Computed values

model SiOCH: methylated a-SiO2, 2.8 Si-CH3 nm⁻², 1.4 OH nm⁻², reaction OH* + phenol → OPh* + H2O, supercell area 1.45 nm², p_gas = 10 Pa by transition-state theory on r²SCAN+rVV10 (remark: this method missed its lab check on sticking probabilities; one patch of a glass that a learned potential made; the slab may have a lower form; with estimated vibrations) -> log10 of the net rate per site in s⁻¹, ignoring competing reactions (150 °C) -9.1, log10 of the net rate per site in s⁻¹, ignoring competing reactions (250 °C) -7.7, log10 of the net rate per site in s⁻¹, ignoring competing reactions (350 °C) -6.7, log10 of the net rate per site in s⁻¹, ignoring competing reactions (450 °C) -5.9